Calculated properties

InGaZnO$_4$ in the amorphous phase, O atom (bonded to 1 Ga and 3 Zn; 2.71 Å from the defect) at an O vacancy holding one H (charge +1; as H on metal; the missing O was bonded to 2 In and 2 Zn; nearest metals In at 2.0 Å, Zn at 2.2 Å, Zn at 2.2 Å, In at 2.6 Å and Zn at 3.2 Å)
functional: r2SCAN
remark: not checked against measurements; a learned potential made the glass; without the cell's charged background, about 0.2 eV higher per unit of positive charge; with the core hole its sign may differ
ΔE$_B$(O 1s, initial state) with respect to the pristine-film O average: 0.79 eV
initial-state O 1s core-level shift (CLS) from the same atom's binding energy in the pristine structure: 0.19 eV

amorphous indium gallium zinc oxide with an atomic ratio of In:Ga:Zn = 5:1:3, O atom (bonded to 2 Ga and 1 Zn; 2.83 Å from the defect) at an O vacancy holding two H (charge 0; as two H on metals; the missing O was bonded to 3 In and 1 Ga; nearest metals Ga at 1.9 Å, In at 2.3 Å, In at 2.3 Å, In at 2.4 Å and In at 3.5 Å)
functional: r2SCAN
remark: not checked against measurements; a learned potential made the glass; with the core hole its sign may differ
ΔE$_B$(O 1s, initial state) with respect to the pristine-film O average: -0.11 eV
initial-state O 1s core-level shift (CLS) from the same atom's binding energy in the pristine structure: 0.01 eV